Simulation summary

At the GFN1-xTB (tight binding) level, zinc-blende SiGe (F-43m) shows a shear modulus (Hill average) of 39.22 GPa, a Young's modulus (Hill average) of 100.5 GPa, an elastic constant C11 of 114.5 GPa, an elastic constant C12 of 57.30 GPa and an elastic constant C44 of 48.46 GPa. At the SevenNet-0 (machine-learned potential) level, TaW6 (No. 12) shows a shear modulus (Hill average) of 35.90 GPa, a Young's modulus (Hill average) of 103.4 GPa, a Poisson's ratio (Hill average) of 0.440, a longitudinal speed of sound in a polycrystal of 4.244 km/s, a transverse speed of sound in a polycrystal of 1.392 km/s and an elastic Debye temperature of 185.5 K. At the MACE-MPA-0 (machine-learned potential) level, Cd2O3Zn (No. 12) shows a shear modulus (Hill average) of 47.90 GPa, a Young's modulus (Hill average) of 128.5 GPa, a highest zone-centre vibration of the computed cell of 430.1 cm⁻¹, a Poisson's ratio (Hill average) of 0.341, a longitudinal speed of sound in a polycrystal of 5.142 km/s and a transverse speed of sound in a polycrystal of 2.524 km/s. According to r2SCAN+D4, In2GaAlAs4 (Pmm2) has a shear modulus (Hill average) of 36.62 GPa, a Young's modulus (Hill average) of 93.13 GPa, a Poisson's ratio (Hill average) of 0.272, a Vickers hardness (empirical estimate) of 5.530 GPa, a longitudinal speed of sound in a polycrystal of 4.763 km/s and a transverse speed of sound in a polycrystal of 2.667 km/s. According to PET-MAD-S 1.6 (machine-learned potential), AlB4InN6 (No. 8) has a shear modulus (Hill average) of 108.9 GPa, a Young's modulus (Hill average) of 262.4 GPa and a highest zone-centre vibration of the computed cell of 1472 cm⁻¹. At the MACE-MPA-0 (machine-learned potential) level, N6NbTa5 (No. 189) shows a shear modulus (Hill average) of 90.07 GPa, a Young's modulus (Hill average) of 249.0 GPa, an elastic constant C11 of 470.9 GPa, an elastic constant C12 of 327.2 GPa, an elastic constant C13 of 262.3 GPa and an elastic constant C33 of 530.4 GPa. According to PET-MAD-S 1.6 (machine-learned potential), AlIn5PNAs3Sb (P1) has a shear modulus (Hill average) of 29.97 GPa, a Young's modulus (Hill average) of 77.79 GPa, a highest zone-centre vibration of the computed cell of 469.3 cm⁻¹, an energy of mixing from AlIn5P2As3Sb and AlIn5N2As3Sb in the P1 structure of 8.568 meV/atom, a Poisson's ratio (Hill average) of 0.298 and a Vickers hardness (empirical estimate) of 4.525 GPa. At the SevenNet-l3i5+D3(BJ) (machine-learned potential) level, Br2Cs2I4Sn (No. 139) shows a shear modulus (Hill average) of 4.68 GPa, a Young's modulus (Hill average) of 12.47 GPa, an elastic constant C11 of 21.46 GPa, an elastic constant C12 of 7.67 GPa, an elastic constant C13 of 9.52 GPa and an elastic constant C33 of 15.37 GPa. At the GFN1-xTB (tight binding) level, GeN8Si4Zr (No. 6) shows a shear modulus (Hill average) of 48.73 GPa, a Young's modulus (Hill average) of 129.5 GPa, a highest zone-centre vibration of the computed cell of 995.9 cm⁻¹, a Poisson's ratio (Hill average) of 0.329, a longitudinal speed of sound in a polycrystal of 7.050 km/s and a transverse speed of sound in a polycrystal of 3.559 km/s. In experiments on ZnSe (F-43m), the shear modulus is 29.1 GPa. In experiments on ZnSe (cubic, F-43m), the Young's modulus is 67.2 GPa. At the r2SCAN+D4 level, zinc selenide (No. 129) shows a shear modulus (Hill average) of 17.37 GPa, a Young's modulus (Hill average) of 42.21 GPa, an elastic constant C11 of 85.49 GPa, an elastic constant C12 of 14.31 GPa, an elastic constant C13 of 14.99 GPa and an elastic constant C33 of 18.85 GPa. According to SevenNet-l3i5 (machine-learned potential), MgN2Ru (No. 160) has a shear modulus (Hill average) of 22.41 GPa, a Young's modulus (Hill average) of 63.84 GPa, an elastic constant C11 of 202.8 GPa, an elastic constant C12 of 153.7 GPa, an elastic constant C13 of 101.0 GPa and an elastic constant C33 of 173.1 GPa. According to MEAM (force field), Co2Fe2Mn (No. 12) has a shear modulus (Hill average) of 49.76 GPa and a Young's modulus (Hill average) of 137.3 GPa. At the r2SCAN+D3(BJ) level, Al4As3Ga2Sb3 (No. 6) shows a shear modulus (Hill average) of 38.42 GPa, a Young's modulus (Hill average) of 96.59 GPa, a Poisson's ratio (Hill average) of 0.257, a Vickers hardness (empirical estimate) of 5.801 GPa, a longitudinal speed of sound in a polycrystal of 5.099 km/s and a transverse speed of sound in a polycrystal of 2.916 km/s. In the lab, CdS (hexagonal, P63mc) shows a shear modulus of 15 GPa (293 K, polycrystal average from single-crystal data), a Young's modulus of 42 GPa (polycrystal, 293 K) and a Poisson's ratio of 0.38 (polycrystal, 293 K). At the PBEsol level, zinc-blende cadmium sulfide (No. 216) shows a shear modulus (Hill average) of 17.34 GPa, a Young's modulus (Hill average) of 47.59 GPa, an elastic constant C11 of 74.40 GPa, an elastic constant C12 of 55.60 GPa, an elastic constant C44 of 26.11 GPa and a Poisson's ratio (Hill average) of 0.372. At the MACE-MPA-0 (machine-learned potential) level, Co3Pd (No. 47) shows a shear modulus (Hill average) of 91.14 GPa and a Young's modulus (Hill average) of 233.7 GPa. At the PBE level, MgZnSSe (P3m1) shows a shear modulus (Hill average) of 21.51 GPa, a Young's modulus (Hill average) of 56.96 GPa, an elastic constant C11 of 82.52 GPa, an elastic constant C12 of 40.44 GPa, an elastic constant C13 of 34.69 GPa and an elastic constant C33 of 102.2 GPa. According to GFN1-xTB (tight binding), AlGaIn3P5 (No. 160) has a shear modulus (Hill average) of 29.13 GPa, a Young's modulus (Hill average) of 76.66 GPa, an elastic constant C11 of 109.8 GPa, an elastic constant C12 of 48.26 GPa, an elastic constant C13 of 45.31 GPa and an elastic constant C33 of 128.5 GPa. At the PET-MAD-S 1.6 (machine-learned potential) level, B5InN6 (No. 157) shows a shear modulus (Hill average) of 235.6 GPa, a Young's modulus (Hill average) of 572.1 GPa, a highest zone-centre vibration of the computed cell of 1100 cm⁻¹, an energy of mixing from InN and BN in the P63mc structure of 273.4 meV/atom, a Poisson's ratio (Hill average) of 0.214 and a longitudinal speed of sound in a polycrystal of 11.47 km/s. At the MACE-MPA-0 (machine-learned potential) level, AsGa3PSb (No. 156) shows a shear modulus (Hill average) of 30.26 GPa, a Young's modulus (Hill average) of 77.48 GPa, an elastic constant C11 of 102.6 GPa, an elastic constant C12 of 38.19 GPa, an elastic constant C13 of 32.27 GPa and an elastic constant C33 of 119.1 GPa. According to PBE, AlAs3Ga3Sb (No. 156) (remark: doubtful) has a shear modulus (Hill average) of 27.49 GPa, a Young's modulus (Hill average) of 71.20 GPa, an elastic constant C11 of 91.89 GPa, an elastic constant C12 of 50.16 GPa, an elastic constant C13 of 28.43 GPa and an elastic constant C33 of 123.8 GPa. At the PBE level, L12 PdPt3 shows a shear modulus (Hill average) of 59.09 GPa, a Young's modulus (Hill average) of 163.3 GPa, a highest zone-centre vibration of the computed cell of 196.3 cm⁻¹, a Poisson's ratio (Hill average) of 0.382, a longitudinal speed of sound in a polycrystal of 4.081 km/s and a transverse speed of sound in a polycrystal of 1.786 km/s. At the MACE-MPA-0 (machine-learned potential) level, HfNOTi (No. 160) shows a shear modulus (Hill average) of 77.40 GPa, a Young's modulus (Hill average) of 206.1 GPa, an elastic constant C11 of 304.0 GPa, an elastic constant C12 of 147.5 GPa, an elastic constant C13 of 159.9 GPa and an elastic constant C33 of 291.9 GPa. According to SevenNet-l3i5 (machine-learned potential), ZnSiN2 (R3m) has a shear modulus (Hill average) of 83.87 GPa, a Young's modulus (Hill average) of 218.5 GPa, an elastic constant C11 of 326.7 GPa, an elastic constant C12 of 130.5 GPa, an elastic constant C13 of 97.71 GPa and an elastic constant C33 of 356.2 GPa. According to SevenNet-l3i5 (machine-learned potential), C2SiTa (No. 186) has a shear modulus (Hill average) of 71.52 GPa, a Young's modulus (Hill average) of 191.6 GPa, an elastic constant C11 of 318.4 GPa, an elastic constant C12 of 132.2 GPa, an elastic constant C13 of 142.4 GPa and an elastic constant C33 of 316.8 GPa.